{"compound": "α-quartz silicon(IV) oxide", "system": "carbon on the oxygen site, net spin 1 μB at charge +1 and 2 μB at charge 0, in a metastable form at charge +1", "method": "r²SCAN", "remark": "one charge is never the lowest (negative U); this method missed its lab check", "charge-state transition level (0/+1) referenced to the VBM [eV]": 0.62, "charge-state transition level (0/+1) under the CBM [eV]": 5.99}